{"compound": "F-43m GaAs host with zinc incorporated at 1.56% of the gallium lattice positions (3.4×10²⁰ cm⁻³)", "system": "periodic array of neutral dopants, at the undoped r2SCAN lattice, no spin-orbit coupling", "method": "LAK on r2SCAN geometries", "remark": "not checked against measurements", "conduction band energy at the L point with respect to the CBM in the pristine host [eV]": 0.271, "L-valley energy relative to the conduction band edge (doped minus undoped) [eV]": 0.000}
{"compound": "F-43m SiGe host with aluminum incorporated at 3.12% of the silicon lattice positions (7.3×10²⁰ cm⁻³)", "system": "ordered alloy, periodic array of neutral dopants, at the undoped r2SCAN lattice, no spin-orbit coupling", "method": "LAK on r2SCAN geometries", "remark": "not checked against measurements", "conduction band energy at the L point with respect to the CBM in the pristine host [eV]": 0.451, "L-valley energy relative to the conduction band edge (doped minus undoped) [eV]": 0.020}
{"compound": "SiGe (F-43m) with Al on 1.56% of the Ge sites (3.7×10²⁰ cm⁻³)", "system": "ordered alloy, periodic array of neutral dopants, at the undoped r2SCAN lattice, no spin-orbit coupling", "method": "TASK on r2SCAN geometries", "remark": "not checked against measurements", "conduction band energy at the L point with respect to the CBM in the pristine host [eV]": 0.541, "L-valley energy relative to the conduction band edge (doped minus undoped) [eV]": 0.001}
{"compound": "Si-substituted GaAs (F-43m, As-site dopant fraction 6.25%, dopant concentration 1.4×10²¹ cm⁻³)", "system": "periodic array of neutral dopants, at the undoped r2SCAN lattice, no spin-orbit coupling", "method": "LAK on r2SCAN geometries", "remark": "not checked against measurements", "conduction band energy at the L point with respect to the CBM in the pristine host [eV]": 0.276, "L-valley energy relative to the conduction band edge (doped minus undoped) [eV]": -0.064}
{"compound": "F-43m GaAs host with tin incorporated at 1.56% of the gallium lattice positions (3.4×10²⁰ cm⁻³)", "system": "periodic array of neutral dopants, at the undoped r2SCAN lattice, no spin-orbit coupling", "method": "r²SCAN", "remark": "not checked against measurements", "conduction band energy at the L point with respect to the CBM in the pristine host [eV]": 0.410, "L-valley energy relative to the conduction band edge (doped minus undoped) [eV]": -0.004}
{"compound": "F-43m SiGe host with carbon incorporated at 3.12% of the silicon lattice positions (7.3×10²⁰ cm⁻³)", "system": "ordered alloy, periodic array of neutral dopants, at the undoped r2SCAN lattice, no spin-orbit coupling", "method": "LAK on r2SCAN geometries", "remark": "not checked against measurements", "conduction band energy at the L point with respect to the CBM in the pristine host [eV]": 0.451, "L-valley energy relative to the conduction band edge (doped minus undoped) [eV]": -0.062}
{"compound": "F-43m SiGe host with antimony incorporated at 0.926% of the germanium lattice positions (2.2×10²⁰ cm⁻³)", "system": "ordered alloy, periodic array of neutral dopants, at the undoped r2SCAN lattice, no spin-orbit coupling", "method": "TASK on r2SCAN geometries", "remark": "not checked against measurements", "conduction band energy at the L point with respect to the CBM in the pristine host [eV]": 0.541, "L-valley energy relative to the conduction band edge (doped minus undoped) [eV]": 0.010}
{"compound": "In-substituted SiGe (F-43m, Si-site dopant fraction 6.25%, dopant concentration 1.5×10²¹ cm⁻³)", "system": "ordered alloy, periodic array of neutral dopants, at the undoped r2SCAN lattice, no spin-orbit coupling", "method": "LAK on r2SCAN geometries", "remark": "not checked against measurements", "conduction band energy at the L point with respect to the CBM in the pristine host [eV]": 0.450}
{"compound": "GaAs (F-43m) with Zn on 3.12% of the Ga sites (6.9×10²⁰ cm⁻³)", "system": "periodic array of neutral dopants, at the undoped r2SCAN lattice, no spin-orbit coupling", "method": "LAK on r2SCAN geometries", "remark": "not checked against measurements", "conduction band energy at the L point with respect to the CBM in the pristine host [eV]": 0.269, "L-valley energy relative to the conduction band edge (doped minus undoped) [eV]": 0.007}
{"compound": "F-43m GaAs host with oxygen incorporated at 3.12% of the arsenic lattice positions (6.9×10²⁰ cm⁻³)", "system": "periodic array of neutral dopants, at the undoped r2SCAN lattice, no spin-orbit coupling", "method": "r²SCAN", "remark": "not checked against measurements; its carriers are neither clearly free nor bound", "conduction band energy at the L point with respect to the CBM in the pristine host [eV]": 0.409}
{"compound": "SiGe (F-43m) with Bi on 3.7% of the Si sites (8.7×10²⁰ cm⁻³)", "system": "ordered alloy, periodic array of neutral dopants, at the undoped r2SCAN lattice, no spin-orbit coupling", "method": "LAK on r2SCAN geometries", "remark": "not checked against measurements", "conduction band energy at the L point with respect to the CBM in the pristine host [eV]": 0.451, "L-valley energy relative to the conduction band edge (doped minus undoped) [eV]": -0.019}
{"compound": "C-substituted GaAs (F-43m, Ga-site dopant fraction 6.25%, dopant concentration 1.4×10²¹ cm⁻³)", "system": "periodic array of neutral dopants, at the undoped r2SCAN lattice, no spin-orbit coupling", "method": "r²SCAN", "remark": "not checked against measurements; its carriers are neither clearly free nor bound", "conduction band energy at the L point with respect to the CBM in the pristine host [eV]": 0.411}
{"compound": "F-43m SiGe host with thallium incorporated at 3.12% of the silicon lattice positions (7.3×10²⁰ cm⁻³)", "system": "ordered alloy, periodic array of neutral dopants, at the undoped r2SCAN lattice, no spin-orbit coupling", "method": "HSE06 on r2SCAN geometries", "remark": "not checked against measurements", "conduction band energy at the L point with respect to the CBM in the pristine host [eV]": 0.427, "L-valley energy relative to the conduction band edge (doped minus undoped) [eV]": 0.013}
{"compound": "Pb-substituted SiGe (F-43m, Si-site dopant fraction 6.25%, dopant concentration 1.5×10²¹ cm⁻³)", "system": "ordered alloy, periodic array of neutral dopants, at the undoped r2SCAN lattice, no spin-orbit coupling", "method": "LAK on r2SCAN geometries", "remark": "not checked against measurements", "conduction band energy at the L point with respect to the CBM in the pristine host [eV]": 0.450, "L-valley energy relative to the conduction band edge (doped minus undoped) [eV]": -0.006}
{"compound": "N-substituted SiGe (F-43m, Si-site dopant fraction 6.25%, dopant concentration 1.5×10²¹ cm⁻³)", "system": "ordered alloy, periodic array of neutral dopants, at the undoped r2SCAN lattice, no spin-orbit coupling", "method": "TASK on r2SCAN geometries", "remark": "not checked against measurements", "conduction band energy at the L point with respect to the CBM in the pristine host [eV]": 0.541}
{"compound": "F-43m SiGe host with nitrogen incorporated at 3.12% of the germanium lattice positions (7.3×10²⁰ cm⁻³)", "system": "ordered alloy, periodic array of neutral dopants, at the undoped r2SCAN lattice, site symmetry 3m, no spin-orbit coupling", "method": "LAK on r2SCAN geometries", "remark": "not checked against measurements", "conduction band energy at the L point with respect to the CBM in the pristine host [eV]": 0.451}
{"compound": "F-43m SiGe host with gallium incorporated at 3.12% of the silicon lattice positions (7.3×10²⁰ cm⁻³)", "system": "ordered alloy, periodic array of neutral dopants, at the undoped r2SCAN lattice, no spin-orbit coupling", "method": "HSE06 on r2SCAN geometries", "remark": "not checked against measurements", "conduction band energy at the L point with respect to the CBM in the pristine host [eV]": 0.427, "L-valley energy relative to the conduction band edge (doped minus undoped) [eV]": 0.010}
{"compound": "SiGe (F-43m) with P on 6.25% of the Ge sites (1.5×10²¹ cm⁻³)", "system": "ordered alloy, periodic array of neutral dopants, at the undoped r2SCAN lattice, no spin-orbit coupling", "method": "LAK on r2SCAN geometries", "remark": "not checked against measurements", "conduction band energy at the L point with respect to the CBM in the pristine host [eV]": 0.450, "L-valley energy relative to the conduction band edge (doped minus undoped) [eV]": -0.028}
{"compound": "Be-substituted GaAs (F-43m, Ga-site dopant fraction 6.25%, dopant concentration 1.4×10²¹ cm⁻³)", "system": "periodic array of neutral dopants, at the undoped r2SCAN lattice, no spin-orbit coupling", "method": "r²SCAN", "remark": "not checked against measurements", "conduction band energy at the L point with respect to the CBM in the pristine host [eV]": 0.411, "L-valley energy relative to the conduction band edge (doped minus undoped) [eV]": -0.050}
{"compound": "F-43m SiGe host with phosphorus incorporated at 3.12% of the silicon lattice positions (7.3×10²⁰ cm⁻³)", "system": "ordered alloy, periodic array of neutral dopants, at the undoped r2SCAN lattice, no spin-orbit coupling", "method": "HSE06 on r2SCAN geometries", "remark": "not checked against measurements", "conduction band energy at the L point with respect to the CBM in the pristine host [eV]": 0.427, "L-valley energy relative to the conduction band edge (doped minus undoped) [eV]": -0.022}
{"compound": "Sn-substituted SiGe (F-43m, Si-site dopant fraction 6.25%, dopant concentration 1.5×10²¹ cm⁻³)", "system": "ordered alloy, periodic array of neutral dopants, at the undoped r2SCAN lattice, no spin-orbit coupling", "method": "r²SCAN", "remark": "not checked against measurements", "conduction band energy at the L point with respect to the CBM in the pristine host [eV]": 0.421, "L-valley energy relative to the conduction band edge (doped minus undoped) [eV]": 0.038}
{"compound": "F-43m SiGe host with tin incorporated at 3.12% of the germanium lattice positions (7.3×10²⁰ cm⁻³)", "system": "ordered alloy, periodic array of neutral dopants, at the undoped r2SCAN lattice, no spin-orbit coupling", "method": "r²SCAN", "remark": "not checked against measurements", "conduction band energy at the L point with respect to the CBM in the pristine host [eV]": 0.421, "L-valley energy relative to the conduction band edge (doped minus undoped) [eV]": 0.019}
{"compound": "Cd-substituted GaAs (F-43m, Ga-site dopant fraction 6.25%, dopant concentration 1.4×10²¹ cm⁻³)", "system": "periodic array of neutral dopants, at the undoped r2SCAN lattice, no spin-orbit coupling", "method": "r²SCAN", "remark": "not checked against measurements", "conduction band energy at the L point with respect to the CBM in the pristine host [eV]": 0.411, "L-valley energy relative to the conduction band edge (doped minus undoped) [eV]": -0.003}
{"compound": "Te-substituted GaAs (F-43m, As-site dopant fraction 6.25%, dopant concentration 1.4×10²¹ cm⁻³)", "system": "periodic array of neutral dopants, at the undoped r2SCAN lattice, no spin-orbit coupling", "method": "TASK on r2SCAN geometries", "remark": "not checked against measurements", "conduction band energy at the L point with respect to the CBM in the pristine host [eV]": 0.340, "L-valley energy relative to the conduction band edge (doped minus undoped) [eV]": -0.035}
{"compound": "F-43m SiGe host with bismuth incorporated at 3.12% of the silicon lattice positions (7.3×10²⁰ cm⁻³)", "system": "ordered alloy, periodic array of neutral dopants, at the undoped r2SCAN lattice, no spin-orbit coupling", "method": "LAK on r2SCAN geometries", "remark": "not checked against measurements", "conduction band energy at the L point with respect to the CBM in the pristine host [eV]": 0.451, "L-valley energy relative to the conduction band edge (doped minus undoped) [eV]": 0.007}
{"compound": "GaAs (F-43m) with Ge on 3.12% of the Ga sites (6.9×10²⁰ cm⁻³)", "system": "periodic array of neutral dopants, at the undoped r2SCAN lattice, no spin-orbit coupling", "method": "LAK on r2SCAN geometries", "remark": "not checked against measurements", "conduction band energy at the L point with respect to the CBM in the pristine host [eV]": 0.269}
{"compound": "F-43m SiGe host with phosphorus incorporated at 3.7% of the germanium lattice positions (8.7×10²⁰ cm⁻³)", "system": "ordered alloy, periodic array of neutral dopants, at the undoped r2SCAN lattice, no spin-orbit coupling", "method": "r²SCAN", "remark": "not checked against measurements", "conduction band energy at the L point with respect to the CBM in the pristine host [eV]": 0.421, "L-valley energy relative to the conduction band edge (doped minus undoped) [eV]": -0.032}
{"compound": "F-43m SiGe host with gallium incorporated at 0.926% of the silicon lattice positions (2.2×10²⁰ cm⁻³)", "system": "ordered alloy, periodic array of neutral dopants, at the undoped r2SCAN lattice, no spin-orbit coupling", "method": "r²SCAN", "remark": "not checked against measurements", "conduction band energy at the L point with respect to the CBM in the pristine host [eV]": 0.421, "L-valley energy relative to the conduction band edge (doped minus undoped) [eV]": 0.000}
{"compound": "F-43m GaAs host with magnesium incorporated at 3.7% of the gallium lattice positions (8.1×10²⁰ cm⁻³)", "system": "periodic array of neutral dopants, at the undoped r2SCAN lattice, no spin-orbit coupling", "method": "LAK on r2SCAN geometries", "remark": "not checked against measurements", "conduction band energy at the L point with respect to the CBM in the pristine host [eV]": 0.272, "L-valley energy relative to the conduction band edge (doped minus undoped) [eV]": 0.017}
{"compound": "F-43m SiGe host with bismuth incorporated at 0.926% of the silicon lattice positions (2.2×10²⁰ cm⁻³)", "system": "ordered alloy, periodic array of neutral dopants, at the undoped r2SCAN lattice, no spin-orbit coupling", "method": "LAK on r2SCAN geometries", "remark": "not checked against measurements", "conduction band energy at the L point with respect to the CBM in the pristine host [eV]": 0.451, "L-valley energy relative to the conduction band edge (doped minus undoped) [eV]": 0.016}
{"compound": "F-43m SiGe host with phosphorus incorporated at 3.7% of the silicon lattice positions (8.7×10²⁰ cm⁻³)", "system": "ordered alloy, periodic array of neutral dopants, at the undoped r2SCAN lattice, no spin-orbit coupling", "method": "TASK on r2SCAN geometries", "remark": "not checked against measurements", "conduction band energy at the L point with respect to the CBM in the pristine host [eV]": 0.541, "L-valley energy relative to the conduction band edge (doped minus undoped) [eV]": -0.076}
{"compound": "GaAs (F-43m) with S on 3.7% of the As sites (8.1×10²⁰ cm⁻³)", "system": "periodic array of neutral dopants, at the undoped r2SCAN lattice, no spin-orbit coupling", "method": "r²SCAN", "remark": "not checked against measurements", "conduction band energy at the L point with respect to the CBM in the pristine host [eV]": 0.410, "L-valley energy relative to the conduction band edge (doped minus undoped) [eV]": 0.102}